First-principles data

crystal & symmetry & system & theory & remark & isotropic ⁶⁷Zn hyperfine coupling a [MHz] & axial ⁶⁷Zn hyperfine coupling b (A∥ = a + 2b) [MHz] \\
\hline
wurtzite ZnO & P63mc & Mn on Zn's site, charge 0, spin 5/2, about C3v symmetry, nucleus: Zn with 4 O at 1.97 to 1.98 Å, 3.23 Å from the atom with the most spin, mean of 9 alike & r2SCAN on HSE06 geometries & the isotropic part lacks core polarization & 0.96 & 0.14 \\